Calculations on Ge dopant on the Si sublattice at the C core of the 90° Shockley partial on the basal plane in SiC (P6_3mc, hexagonal) (4H polytype, Burgers vector 1/3⟨1-100⟩, line along ⟨11-20⟩, glide plane (0001), core structure: glide set, with the double-period reconstruction, one defect per 12.3 Å of line) with r2SCAN yield a nearest-neighbour distance of Ge in the bulk, charge state 0 of 1.95 Å, a Löwdin partial charge of Ge in the bulk for the 0 charge state of 0.89 e and a defect-induced volume change upon relaxation in the bulk, charge 0 of 3.0 Å³.
Calculations on Ge on Ga's site at the Ga core of the 30° Shockley partial in GaAs (F-43m) (Burgers vector 1/6⟨112⟩, line along ⟨110⟩, glide plane (111), core structure: glide set, with its core atoms paired along the line, one defect per 16.0 Å of line) with r2SCAN yield a nearest-neighbor distance of Ge at the dislocation core, charge state +1 of 2.42 Å, a Löwdin Q(Ge), core site, charge state +1 of 0.15 e, a distance from the dislocation core center to the most stable site, q = +1 of 0.8 Å and a percentage excess in Voronoi volume, in the pristine core, at its preferred site in charge state +1 of -1.0 %.